{"formula": "CrIr7", "sg": "Fm-3m", "case": "Pd_Ir defect (next to 12 Ir), 1/28 substitution", "xc": "PBEsol", "remark": "doubtful", "total spin moment per cell [Bohr magnetons]": 5.357}
{"formula": "MnPd6Ni", "sg": "P4/mmm", "case": "Cu substituting for Ni, 1 in 4", "xc": "LDA", "remark": "doubtful", "total spin moment per cell [Bohr magnetons]": 22}
{"formula": "Ga3AlN3P", "sg": "Pm", "case": "Si_N defect (site 1 of 3), 1/12 substitution", "xc": "PBEsol+D3", "remark": "doubtful: the moment doesn't fit the electron count, so bands are partly filled on this k-mesh", "total spin moment per cell [Bohr magnetons]": 0.778, "largest atomic spin magnetic moment [Bohr magnetons]": 0.109}
{"formula": "tavorite LiFeSO4F", "case": "V_S (q = 0) defect, supercell of 32 atoms", "xc": "r2SCAN+rVV10", "remark": "doubtful: a reported test of magnetic order or of stability may not show what is said of it", "total spin moment per cell [Bohr magnetons]": 0.000, "largest atomic spin magnetic moment [Bohr magnetons]": 3.947}
{"formula": "Mn2GeBr6", "sg": "C2/m", "case": "Fe_Mn defect, 1/8 substitution", "xc": "r2SCAN+rVV10", "total spin moment per cell [Bohr magnetons]": 39, "largest atomic spin magnetic moment [Bohr magnetons]": 4.606}
{"formula": "BaMnP2Se8", "sg": "P-3", "case": "Sb substituting for P, 1 in 6", "xc": "r2SCAN", "total spin moment per cell [Bohr magnetons]": 9, "largest atomic spin magnetic moment [Bohr magnetons]": 3.432}
{"formula": "Na2LiRhCl6", "sg": "R3", "case": "Rh_i (q = 0) defect, supercell of 30 atoms", "xc": "optB88-vdW", "total spin moment per cell [Bohr magnetons]": 1, "largest atomic spin magnetic moment [Bohr magnetons]": 1.357}
{"formula": "W3MoCrN5", "sg": "P3m1", "case": "Bi substituting for Mo, 1 in 4", "xc": "HSE06", "total spin moment per cell [Bohr magnetons]": 8.922, "largest atomic spin magnetic moment [Bohr magnetons]": 2.517}
{"formula": "Li2SnI4", "sg": "P-1", "case": "Bi_Sn defect, 1/5 substitution", "xc": "PBEsol", "total spin moment per cell [Bohr magnetons]": 1, "largest atomic spin magnetic moment [Bohr magnetons]": 0.475}
{"formula": "RbAg2FeV2O8", "sg": "P-3", "case": "Rb_Ag (q = 0) defect, supercell of 42 atoms", "xc": "r2SCAN", "remark": "not the ground state", "total spin moment per cell [Bohr magnetons]": 15, "largest atomic spin magnetic moment [Bohr magnetons]": 4.018}
{"formula": "ZnTe", "sg": "F-43m", "case": "Re substituting for Zn, 1 in 16", "xc": "r2SCAN", "total spin moment per cell [Bohr magnetons]": 1, "largest atomic spin magnetic moment [Bohr magnetons]": 0.604}
{"formula": "Na2YScSe4", "sg": "P2/m", "case": "V_Y (q = 0) defect, supercell of 32 atoms", "xc": "LDA", "remark": "doubtful: the moment doesn't fit the electron count, so bands are partly filled on this k-mesh", "total spin moment per cell [Bohr magnetons]": 1.97, "largest atomic spin magnetic moment [Bohr magnetons]": 0.350}
{"formula": "In4Ga3As7", "sg": "P1", "case": "V_As (q = 0) defect (site 2 of 7), supercell of 28 atoms", "xc": "r2SCAN+D3(BJ)", "remark": "doubtful", "total spin moment per cell [Bohr magnetons]": 0.333, "largest atomic spin magnetic moment [Bohr magnetons]": 0.058}
{"formula": "Mg3MnN3", "sg": "P-3", "case": "neutral H interstitial, 42-atom cell", "xc": "mTASK", "total spin moment per cell [Bohr magnetons]": 1.001, "largest atomic spin magnetic moment [Bohr magnetons]": 2.736}
{"formula": "rutile germania", "case": "Co_Ge defect, 1/8 substitution", "xc": "r2SCAN+rVV10", "total spin moment per cell [Bohr magnetons]": 1, "largest atomic spin magnetic moment [Bohr magnetons]": 0.770}
{"formula": "perovskite YTiO3", "case": "Ru_Ti defect, 1/8 substitution", "xc": "GAM", "total spin moment per cell [Bohr magnetons]": 6, "largest atomic spin magnetic moment [Bohr magnetons]": 0.825}
{"formula": "monoclinic nickel(II) tungstate", "case": "Ce_W defect, 1/4 substitution", "xc": "r2SCAN", "remark": "not the ground state", "total spin moment per cell [Bohr magnetons]": 6, "largest atomic spin magnetic moment [Bohr magnetons]": 1.538}
{"formula": "Bi4V2O11", "sg": "P-1", "case": "Zr substituting for Bi (site 2 of 2), 1 in 8", "xc": "PBEsol", "total spin moment per cell [Bohr magnetons]": 1, "largest atomic spin magnetic moment [Bohr magnetons]": 0.220}
{"formula": "Ta2MoVS8", "sg": "Pmm2", "case": "Cl_S defect (next to 2 Ta and 1 V), dopant: Cl, 12.5%", "xc": "HSE12s", "total spin moment per cell [Bohr magnetons]": 1.027, "largest atomic spin magnetic moment [Bohr magnetons]": 1.425}
{"formula": "SrVSi2O7", "sg": "P21/m", "case": "In_V defect, 1/4 substitution", "xc": "r2SCAN", "total spin moment per cell [Bohr magnetons]": 2, "largest atomic spin magnetic moment [Bohr magnetons]": 0.556}
{"formula": "Cs2PtCl4 (cesium tetrachloroplatinate)", "sg": "P4/mmm", "case": "Ga_Pt defect, 1/4 substitution", "xc": "r2SCAN", "total spin moment per cell [Bohr magnetons]": 1, "largest atomic spin magnetic moment [Bohr magnetons]": 0.319}
{"formula": "CoNi7", "sg": "P-6m2", "case": "C_i (q = 0) defect, supercell of 24 atoms", "xc": "PBEsol", "remark": "doubtful", "total spin moment per cell [Bohr magnetons]": 15.66}
{"formula": "InGa3TeSe3", "sg": "P1", "case": "As_Se defect (site 6 of 6), 1/12 substitution", "xc": "LDA", "remark": "doubtful", "total spin moment per cell [Bohr magnetons]": 0.002, "largest atomic spin magnetic moment [Bohr magnetons]": 0.000}
{"formula": "cubic double perovskite strontium aluminum niobate", "case": "In_Sr defect, 1/8 substitution", "xc": "rMS-RPBEl", "total spin moment per cell [Bohr magnetons]": 0.999, "largest atomic spin magnetic moment [Bohr magnetons]": 0.509}
{"formula": "MgCoF5", "sg": "C2/c", "case": "V_Mg (q = 0) defect, supercell of 28 atoms", "xc": "PBEsol", "remark": "not the ground state", "total spin moment per cell [Bohr magnetons]": 10, "largest atomic spin magnetic moment [Bohr magnetons]": 3.107}
{"formula": "Cd2In2O5", "sg": "R3m", "case": "V_In (q = 0) defect (5-fold site), supercell of 36 atoms", "xc": "r2SCAN", "total spin moment per cell [Bohr magnetons]": 3, "largest atomic spin magnetic moment [Bohr magnetons]": 0.461}
{"formula": "SrPbTi2O6", "sg": "P-1", "case": "Li_i (q = 0) defect, supercell of 40 atoms", "xc": "r2SCAN", "remark": "doubtful", "total spin moment per cell [Bohr magnetons]": 0.148, "largest atomic spin magnetic moment [Bohr magnetons]": 0.016}
{"formula": "CaMgTi2O6", "sg": "R3", "case": "Ga_Mg defect, 1/4 substitution", "xc": "r2SCAN", "total spin moment per cell [Bohr magnetons]": 1, "largest atomic spin magnetic moment [Bohr magnetons]": 0.116}
{"formula": "CrRu2Co", "sg": "P4/mmm", "case": "V_Co (q = 0) defect, supercell of 32 atoms", "xc": "PBEsol", "remark": "doubtful", "total spin moment per cell [Bohr magnetons]": 0.923}
{"formula": "Cd2HgZn3S6", "sg": "P3m1", "case": "In_Zn defect (site 1 of 3), 1/12 substitution", "xc": "r2SCAN", "remark": "doubtful: the moment doesn't fit the electron count, so bands are partly filled on this k-mesh", "total spin moment per cell [Bohr magnetons]": 0.556, "largest atomic spin magnetic moment [Bohr magnetons]": 0.089}
{"formula": "Zn3S2Se", "sg": "P3m1", "case": "V_Zn (q = 0) defect (next to 4 S), supercell of 24 atoms", "xc": "LDA", "remark": "doubtful: the moment doesn't fit the electron count, so bands are partly filled on this k-mesh", "total spin moment per cell [Bohr magnetons]": 0.686, "largest atomic spin magnetic moment [Bohr magnetons]": 0.139}
{"formula": "MgZn2S3", "sg": "P31m", "case": "Cl_S defect (next to 4 Zn), 1/18 substitution", "xc": "PBEsol", "remark": "doubtful", "total spin moment per cell [Bohr magnetons]": 0.276, "largest atomic spin magnetic moment [Bohr magnetons]": 0.013}